DFT results

Calculations on orthorhombic Zr<sub>2</sub>CN (Pmmm) with GGA-PBEsol yield a mean density of states in a window of roughly ±0.4 eV centred on E<sub>F</sub> of 0.258 states/eV per atom and a configurational energy (C2/m ordering taken as zero) of -1.455 meV per atom.

Calculations on rhombohedral Sn<sub>3</sub>Ge<sub>3</sub>As<sub>8</sub> (R-3m) (P = 1 GPa) with r²SCAN yield a mean density of states in a window of roughly ±0.4 eV centred on E<sub>F</sub> of 0.500 states/eV per atom.

Calculations on hexagonal ZrTiAs<sub>2</sub> (P-6m2) (P-6m2 ordering, 9% unlike pairs) with GGA-PBE yield a mean density of states in a window of roughly ±0.4 eV centred on E<sub>F</sub> of 0.435 states/eV per atom.

Calculations on Bi2Te (P-3m1) with LDA (remark: doubtful) yield a mean density of states in a window of roughly ±0.4 eV centred on E<sub>F</sub> of 0.503 states/eV per atom.